According to LDA, Pd₃Te₈ in R3̄, no. 148 (at 4 GPa) has a D(E) averaged from about 0.4 eV below to about 0.4 eV above EF of 0.501 states/eV per atom. According to GGA-PBEsol, CoMn₂NbO₆ in P1, no. 1 has an incompressibility of 138 GPa. At the PBEsol+SOC level, TiGa₇ in Fm3̄m, no. 225 (+1% biaxial strain in the (001) plane) shows an average volume per atom of 16.6 Å3/atom. At the HSE level, MgLaPd₄In₂ in R3̄m, no. 166 shows a D(E) averaged from about 0.2 eV below to about 0.2 eV above EF of 0.363 states/eV per atom.